Computed values

r²SCAN gives Y3Sb (P1) a density of states within about 0.4 eV of the Fermi energy of 1.239 states/eV per atom.
LAK gives Mo_Al in B2 RuAl (Pm-3m) (on 1 of 16 sublattice sites) a density of states within about 0.4 eV of the Fermi energy of 0.663 states/eV per atom.
HSE predicts that a neutral Zn vacancy in LaAgZn2 (Fm-3m) (32-atom cell) has a density of states within about 0.4 eV of the Fermi energy of 0.427 states/eV per atom.
r²SCAN gives V4PS8 (F-43m) a density of states within about 0.4 eV of the Fermi energy of 0.401 states/eV per atom, a DOS spin polarization near EF of -54.54 % and a largest local magnetic moment (spin contribution) of 0.955 μB.